DFT results

SrAuSi (space group P-6m2) was studied in DFT-PBEsol, where its D(E) averaged from about 0.2 eV below to about 0.2 eV above E_F equals 0.534 states/eV per atom, its average Fermi velocity equals 5.546 10⁵ m/s, its G_Hill equals 31.00 GPa, its VRH-averaged elastic modulus E equals 80.71 GPa, its elastic stiffness c11 equals 136.8 GPa and its elastic stiffness c12 equals 67.87 GPa. Within BEEF-vdW, AgI3 (space group R-3m) is found to have a volume per atom of 43 A^3/atom. Within DFT-PBEsol, Rb3TlIn4Se4 (space group Cm) is found to have a mean bond length at the Rb site for 14-fold coordination of 3.847 Å and a mean bond length at the Tl site for 14-fold coordination of 3.836 Å. Within SevenNet-0 (machine-learned potential), LaYV2O8 (space group I-4) (-3% biaxial strain parallel to (100), zero out-of-plane strain) is found to have an E(ε) − E(0) of 21.58 meV per atom and a direction-averaged in-plane stress σ_ip (positive for tension) of -9.486 GPa. Within SevenNet-l3i5 (machine-learned potential), B1 SiC is found to have an energy difference ΔE with respect to the P63mc phase of 744.5 meV per atom. La2InGa3Al4 (space group Amm2) ([001] axis strained uniaxially by +1.6%) was studied in PBEsol+SOC, where its D(E) averaged from about 0.2 eV below to about 0.2 eV above E_F equals 0.507 states/eV per atom. MgSn3O4 (space group I4mm) was studied in MVS (remark: doubtful), where its electron band mass equals 0.29 mₑ. IrAl2 (space group Immm) (lattice parameters set to NiAl2 values) was studied in DFT (LDA), where its D(E) averaged from about 0.2 eV below to about 0.2 eV above E_F equals 0.297 states/eV per atom and its average Fermi velocity equals 5.861 10⁵ m/s.